Formula; Space group; Theory; net magnetization [μB per atom]
Na2EuZnSb2; Pmc2_1; r²SCAN+rVV10; 1.2